Calculated properties

Within PET-OMat-S (machine-learned potential), FeCo2NiB2 (#8) is found to have a shear modulus (Hill average) of 109.5 GPa, a Young's modulus (Hill average) of 287.2 GPa, a Poisson's ratio (Hill average) of 0.312, a longitudinal speed of sound in a polycrystal of 7.064 km/s, a transverse speed of sound in a polycrystal of 3.695 km/s and an elastic Debye temperature of 596.8 K.
Al6P4AsSb (#8) was studied in SevenNet-0 (machine-learned potential), where its shear modulus (Hill average) equals 33.48 GPa, its Young's modulus (Hill average) equals 88.09 GPa, its Poisson's ratio (Hill average) equals 0.316, its Vickers hardness (empirical estimate) equals 5.055 GPa, its longitudinal speed of sound in a polycrystal equals 6.456 km/s and its transverse speed of sound in a polycrystal equals 3.351 km/s.
InP (P63mc) (on the lattice of InAs) was studied in PBE+D3(BJ), where its shear modulus (Hill average) equals 28.84 GPa, its Young's modulus (Hill average) equals 68.21 GPa, its elastic constant C11 equals 78.05 GPa, its elastic constant C12 equals 19.42 GPa, its elastic constant C13 equals 9.68 GPa and its elastic constant C33 equals 88.52 GPa. When unstrained InP (F-43m) is measured, the shear modulus is 33 GPa and the Young's modulus is 89 GPa.
Within MACE-MPA-0 (machine-learned potential), Fe3PtCo4 (#123) is found to have a shear modulus (Hill average) of 78.02 GPa, a Young's modulus (Hill average) of 207.4 GPa, an elastic constant C11 of 245.9 GPa, an elastic constant C12 of 194.7 GPa, an elastic constant C13 of 170.7 GPa and an elastic constant C33 of 255.8 GPa.
Within GGA-PBEsol, Cu2InGaO4 (#164) is found to have a shear modulus (Hill average) of 43.60 GPa, a Young's modulus (Hill average) of 118.9 GPa, an elastic constant C11 of 188.2 GPa, an elastic constant C12 of 86.26 GPa and an elastic constant C13 of 110.6 GPa.
Within PET-MAD-S 1.6 (machine-learned potential), Ge3C (#164) is found to have a shear modulus (Hill average) of 56.70 GPa, a Young's modulus (Hill average) of 142.8 GPa, an elastic constant C11 of 173.0 GPa, an elastic constant C12 of 53.64 GPa, an elastic constant C13 of 51.58 GPa and an elastic constant C33 of 239.2 GPa.
Within PET-OMat-S (machine-learned potential), SmO (Fm-3m) is found to have a shear modulus (Hill average) of 80.23 GPa, a Young's modulus (Hill average) of 203.3 GPa, an elastic constant C11 of 302.3 GPa, an elastic constant C12 of 67.23 GPa and an elastic constant C44 of 61.86 GPa.
Al2AsSb (#115) was studied in GGA-PBE, where its shear modulus (Hill average) equals 33.55 GPa, its Young's modulus (Hill average) equals 84.22 GPa, its elastic constant C11 equals 108.1 GPa, its elastic constant C12 equals 22.12 GPa and its elastic constant C13 equals 41.60 GPa.
In4TeSe2S (#156) was studied in PET-OMat-S+D3(BJ) (machine-learned potential), where its shear modulus (Hill average) equals 13.04 GPa, its Young's modulus (Hill average) equals 33.86 GPa, its elastic constant C11 equals 59.23 GPa, its elastic constant C12 equals 22.00 GPa, its elastic constant C13 equals 14.40 GPa and its elastic constant C33 equals 39.04 GPa.
CoPd2Ni (Cmmm) was studied in EAM (force field), where its shear modulus (Hill average) equals 56.33 GPa, its Young's modulus (Hill average) equals 152.5 GPa, its Poisson's ratio (Hill average) equals 0.354, its longitudinal speed of sound in a polycrystal equals 4.885 km/s, its transverse speed of sound in a polycrystal equals 2.324 km/s and its elastic Debye temperature equals 329.7 K.
Within SevenNet-0 (machine-learned potential), Y2AsTe2S (#164) (remark: doubtful: it relaxed to a cell whose proportions differ from the given one's by over 8%) is found to have a shear modulus (Hill average) of 25.84 GPa, a Young's modulus (Hill average) of 69.54 GPa, an elastic constant C11 of 101.4 GPa, an elastic constant C12 of 49.45 GPa, an elastic constant C13 of 67.44 GPa and an elastic constant C33 of 109.3 GPa.
Hf2Si2PCl (#99) was studied in PET-OMAD-S (machine-learned potential), where its shear modulus (Hill average) equals 82.09 GPa, its Young's modulus (Hill average) equals 202.4 GPa, its elastic constant C11 equals 213.4 GPa, its elastic constant C12 equals 90.97 GPa, its elastic constant C13 equals 78.12 GPa and its elastic constant C33 equals 214.4 GPa.